crystal  symmetry  case  theory  remark  mean outward shift of the defect site's first shell of neighbours [Å]  largest shift of a host atom [Å]
K4PtGeF12  P-3m1  neutral K vacancy (site 2 of 2), 36-atom cell  DFT (PBEsol)  -  0.053  0.212
ordered In₀.₅Ga₀.₅Te  P2/m  neutral In antisite on the Ga site (In_Ga) (site 1 of 2), 24-atom host supercell  DFT (PBE)  -  0.051  0.090
Y₂Sc₃InN₆  Cm  neutral In antisite on the Y site (In_Y) (site 1 of 2), 24-atom host supercell  DFT (PBEsol)  -  0.004  0.066
Nb4AsP3  C2  neutral P vacancy (site 1 of 2), 32-atom cell  DFT (PBE)  -  0.021  0.054
InGa₃Al₂P₆  P3m1  neutral P vacancy (V_P) (site 4 of 6), 36-atom host supercell  DFT (PBE)  -  -0.181  0.266
Fe₇Co₆Ni  P2/m  neutral Co antisite on the Fe site (Co_Fe) (site 2 of 4), 28-atom host supercell  DFT (PBE)  -  0.033  0.129
BPS₄ (boron thiophosphate)  I222  neutral P vacancy (V_P), biaxially strained by +2.4% in the (001) plane, cell of 36 atoms  rev-vdW-DF2  -  -0.390  0.462
6H-zinc sulfide  -  neutral S vacancy (V_S) (site 1 of 3), 36-atom host supercell  DFT (PBE)  -  -0.159  0.773
Mg2SnSiN4  I-4  neutral Mg vacancy (site 1 of 2), 32-atom cell  DFT (PBE)  -  0.202  0.204
TiSiC₂  P6₃mc  neutral Si antisite on the C site (Si_C) (next to 3 Si and 1 Ti), 32-atom host supercell  DFT (PBEsol)  -  0.309  0.717
Ti2Sn2S7Te  Pm  neutral S vacancy (site 7 of 7), 24-atom cell  PBE+D3(BJ)  -  -0.039  0.776
MgZn3O4  I-42m  neutral O vacancy, 32-atom cell  DFT (PBE)  -  -0.132  0.275
Ge3Si3N8  P-6  neutral Si-on-Ge antisite, 28-atom cell  DFT (PBEsol)  -  -0.080  0.087
MnFe₃  P4/mmm  neutral Fe vacancy (V_Fe) (next to 8 Fe), 32-atom host supercell  DFT (PBEsol)  -  -0.059  0.059
Hg₂ZnTe₃  P1  neutral Zn vacancy (V_Zn) (site 2 of 2), 24-atom host supercell  r2SCAN meta-GGA  -  -0.131  0.226
ordered Sn₀.₅Si₂.₅N₄  Pm  neutral Si vacancy (V_Si) (site 4 of 5), 28-atom host supercell  r2SCAN meta-GGA  doubtful: the cell, or its vacuum, may be too small for this result  0.503  0.848